Within DFT (r2SCAN), tetragonal Al$_{4}$Co$_{5}$Fe (P4/mmm, #123) (pressurized to 5 GPa) is found to have a reflectance at 589 nm of 51.94 %, a n(589 nm) of 3.382, a 589 nm extinction coefficient of 2.991, a n(193 nm) of 2.093 and a 193 nm extinction coefficient of 1.876.

hexagonal Cu$_{2}$Pd$_{3}$Sr (P6/mmm, #191) was studied in DFT (r2SCAN), where its reflectance at 589 nm equals 58.66 %, its n(589 nm) equals 2.883, its 589 nm extinction coefficient equals 3.580 and its 193 nm extinction coefficient equals 1.370.

Within DFT (r2SCAN), tetragonal CuMgSTe (P4/mmm, #123) (pressurized to 4.5 GPa) (remark: doubtful) is found to have a reflectance at 589 nm of 21.02 %.

TaCu (R-3m) was studied in AM05, where its reflectance at 589 nm equals 68.98 %, its n(589 nm) equals 2.909, its 589 nm extinction coefficient equals 4.715, its n(193 nm) equals 1.298 and its 193 nm extinction coefficient equals 2.262.

A15 Nb$_{3}$Si (+2.4% equibiaxial strain in (111), other strain components zero) was studied in DFT (r2SCAN), where its reflectance at 589 nm equals 58.16 %, its n(589 nm) equals 3.818, its 589 nm extinction coefficient equals 3.645, its n(193 nm) equals 1.951 and its 193 nm extinction coefficient equals 2.495.

Within LAK, Cd2Sn2STe3 (P4mm) is found to have a reflectance at 589 nm of 43.43 %, a n(193 nm) of 1.211 and a 193 nm extinction coefficient of 1.852.

cubic BIr$_{3}$Zr (Pm$\bar{3}$m, #221) was studied in DFT (r2SCAN), where its reflectance at 589 nm equals 39.01 %, its n(589 nm) equals 3.989, its 589 nm extinction coefficient equals 1.128, its n(193 nm) equals 1.519 and its 193 nm extinction coefficient equals 2.162.

Within DFT (PBEsol), rhombohedral CdCl$_{6}$Rh (R$\bar{3}$, #148) is found to have a reflectance at 589 nm of 24.89 %, a n(589 nm) of 2.806, a 589 nm extinction coefficient of 0.676, a n(193 nm) of 1.231 and a 193 nm extinction coefficient of 0.357.

Within r2SCAN0, orthorhombic ordered Mg$_{0.25}$Cd$_{0.75}$Se$_{0.5}$Te$_{0.5}$ (Cmm2, #35) is found to have a reflectance at 589 nm of 17.56 %, a n(589 nm) of 2.443, a n(193 nm) of 2.706 and a 193 nm extinction coefficient of 2.030.

tetragonal AlCoIrNb (P4$_{2}$/mmc, #131) was studied in DFT (r2SCAN), where its reflectance at 589 nm equals 50.57 %, its n(589 nm) equals 4.751, its 589 nm extinction coefficient equals 2.317, its n(193 nm) equals 1.726 and its 193 nm extinction coefficient equals 2.297.

Within DFT (PBEsol), tetragonal FeMn$_{4}$Ta$_{5}$ (P4/mmm, #123) (pressurized to 16 GPa) is found to have a reflectance at 589 nm of 60.86 %, a n(589 nm) of 5.290, a 589 nm extinction coefficient of 3.808, a n(193 nm) of 1.378 and a 193 nm extinction coefficient of 3.270.

Sb3Al5PAs7 (Pm) was studied in SCAN+rVV10, where its reflectance at 589 nm equals 41.90 %, its n(589 nm) equals 3.829, its 589 nm extinction coefficient equals 1.744, its n(193 nm) equals 1.222 and its 193 nm extinction coefficient equals 2.371.

trigonal PtSe$_{6}$SnTi (P3m1, #156) (+1% uniaxial strain parallel to [1$\bar{1}$00]) was studied in rev-vdW-DF2, where its reflectance at 589 nm equals 46.48 %, its n(589 nm) equals 3.479, its 589 nm extinction coefficient equals 2.437, its n(193 nm) equals 1.378 and its 193 nm extinction coefficient equals 2.129.

Hf2Ru (I4/mmm) was studied in DFT (r2SCAN), where its reflectance at 589 nm equals 47.10 %, its n(589 nm) equals 3.953, its 589 nm extinction coefficient equals 2.314, its n(193 nm) equals 1.562 and its 193 nm extinction coefficient equals 2.641.

Within DFT (PBEsol), Bi5GeS4 (I4/m) is found to have a reflectance at 589 nm of 70.70 %, a n(589 nm) of 2.577, a 589 nm extinction coefficient of 4.731, a n(193 nm) of 1.227 and a 193 nm extinction coefficient of 1.385.

18R-zinc sulphide was studied in hybrid DFT (HSE06), where its reflectance at 589 nm equals 17.18 %, its n(589 nm) equals 2.416, its n(193 nm) equals 3.124 and its 193 nm extinction coefficient equals 1.091. Measurements on ZnS (phase not stated) find a refractive index of 2.37 (mean index).

Within DFT (r2SCAN), tetragonal GeTaTi (P4/nmm, #129) (using the HfTaGe cell parameters) is found to have a reflectance at 589 nm of 53.76 %, a n(589 nm) of 3.615, a 589 nm extinction coefficient of 3.158, a n(193 nm) of 2.022 and a 193 nm extinction coefficient of 2.618.

HfNbPtS6 (P3m1) (+1% uniaxial strain along [11-20]) was studied in rev-vdW-DF2, where its reflectance at 589 nm equals 43.23 %, its n(589 nm) equals 4.011, its 589 nm extinction coefficient equals 1.776, its n(193 nm) equals 2.036 and its 193 nm extinction coefficient equals 1.681.

orthorhombic indium(III) antimonide (Cmcm, #63) (pressurized to 2 GPa) was studied in DFT (r2SCAN), where its reflectance at 589 nm equals 72.01 %, its n(589 nm) equals 3.625, its 589 nm extinction coefficient equals 5.515, its n(193 nm) equals 0.709 and its 193 nm extinction coefficient equals 2.189. Measurements on InSb (F-43m) find a refractive index of 3.95 (2e+16 carriers per cm³, at 10060 nm, 298 K).

orthorhombic cadmium silicon arsenide (Ama2, #40) was studied in DFT (PBEsol), where its reflectance at 589 nm equals 37.67 %, its n(589 nm) equals 3.816, its 589 nm extinction coefficient equals 1.138, its n(193 nm) equals 1.138 and its 193 nm extinction coefficient equals 2.347.

Within rMS-RPBEl, Lu3ScSb4 (Pm-3m) (-1.5% uniaxial strain along [111]) is found to have a reflectance at 589 nm of 44.34 %, a n(589 nm) of 3.702, a n(193 nm) of 1.503 and a 193 nm extinction coefficient of 2.085.

Within DFT (r2SCAN), HgCu4S5 (I-4) is found to have a reflectance at 589 nm of 65.12 %, a n(589 nm) of 0.340, a 589 nm extinction coefficient of 1.450, a n(193 nm) of 2.516 and a 193 nm extinction coefficient of 2.046.

Within DFT (r2SCAN), orthorhombic CrNi$_{2}$Rh (F222, #22) (+2.4% equibiaxial strain in (001), other strain components zero) is found to have a reflectance at 589 nm of 64.42 %, a n(589 nm) of 2.714, a 589 nm extinction coefficient of 4.089, a n(193 nm) of 0.813 and a 193 nm extinction coefficient of 2.031.

orthorhombic aluminum tetraoxycarbide (Cmc2$_{1}$, #36) was studied in G0W0+BSE, where its reflectance at 589 nm equals 8.762 % and its n(589 nm) equals 1.841. In the lab, Al4CO4 (orthorhombic) shows a refractive index of 1.985 (at 589 nm, least principal value).

tetragonal InRu$_{2}$Ti$_{2}$ (P4/mbm, #127) was studied in DFT (PBEsol), where its reflectance at 589 nm equals 55.82 %, its 589 nm extinction coefficient equals 3.377, its n(193 nm) equals 0.963 and its 193 nm extinction coefficient equals 2.272.

orthorhombic CoO$_{3}$Pt (Cmmm, #65) was studied in DFT (PBEsol), where its reflectance at 589 nm equals 38.64 %, its n(589 nm) equals 2.915, its 589 nm extinction coefficient equals 1.917, its n(193 nm) equals 1.804 and its 193 nm extinction coefficient equals 1.525.

Within DFT (r2SCAN), Al2Zr2TeSe (P4mm) is found to have a reflectance at 589 nm of 58.67 %, a n(589 nm) of 2.641, a 589 nm extinction coefficient of 3.507, a n(193 nm) of 1.578 and a 193 nm extinction coefficient of 2.368.

Al3B3As4Sb2 (P3m1) was studied in DFT (r2SCAN), where its reflectance at 589 nm equals 32.17 %, its n(589 nm) equals 3.589, its 589 nm extinction coefficient equals 0.326, its n(193 nm) equals 1.409 and its 193 nm extinction coefficient equals 2.919.

Within DFT (r2SCAN), Sc3TiN2 (P63/mmc) (at 6 GPa) is found to have a reflectance at 589 nm of 39.89 %, a n(589 nm) of 2.399, a 589 nm extinction coefficient of 2.100, a n(193 nm) of 1.953 and a 193 nm extinction coefficient of 1.517.

monoclinic NiPdSi$_{4}$Ta$_{2}$ (Pm, #6) was studied in DFT (PBEsol), where its reflectance at 589 nm equals 52.81 %, its n(589 nm) equals 3.750, its 589 nm extinction coefficient equals 3.037, its n(193 nm) equals 1.923 and its 193 nm extinction coefficient equals 2.781.

In6N2P3Sb (Pm) was studied in DFT (PBEsol), where its reflectance at 589 nm equals 31.49 %, its n(589 nm) equals 3.243, its 589 nm extinction coefficient equals 0.966, its n(193 nm) equals 1.333 and its 193 nm extinction coefficient equals 2.385.

cubic HfIn$_{4}$Sc (F$\bar{4}$3m, #216) was studied in LAK, where its reflectance at 589 nm equals 61.83 %, its n(589 nm) equals 4.171, its 589 nm extinction coefficient equals 4.120, its n(193 nm) equals 0.690 and its 193 nm extinction coefficient equals 2.567.